AgIn4 (I4/mmm, #139), (110) face, 9.3 Å thick film
functional: WC
remark: doubtful
electronic DOS in a window of about ±0.2 eV centered on the Fermi energy: 0.453 states/eV per atom

ordered Hf0.25Zr0.75N (C2/m, #12), substitutional C impurity at the N site (next to 1 Hf and 5 Zr), x_C = 6.25%
functional: DFT-r2SCAN
a: 10.73 Å
unit-cell edge length b: 3.233 Å
c-axis lattice parameter: 5.615 Å
average distance from the impurity site to the 6 nearest atoms: 2.268 Å
change in cell volume per atom: 0.567 %